O dangling bond with two Hf back bonds close to the interface of amorphous HfO₂ on monolayer WSe₂, within non-crystalline HfO₂, 1.6 Å from interface no. 1 / HSE06+D3(BJ) (remark: one site in one model; one charge is only metastable; this method missed its lab check) / thermodynamic charge transition level ε(0/-1) relative to the valence band maximum of monolayer WSe₂ -0.89 eV